Calculated properties

compound & case & functional & net spin magnetization summed over all C sites [electrons] & net spin magnetization summed over all N sites [electrons] & net spin magnetization summed over all O sites [electrons] & net spin magnetization summed over all Si sites [electrons] \\
\hline
sinoite (Si2N2O) & nitrogen monovacancy neighboring a carbon dopant on a nitrogen site, +3 charge state, S = 1/2, symmetry close to C1 & r²SCAN on HSE06 geometries & 0.79 & 0.10 & 0.07 & 0.03 \\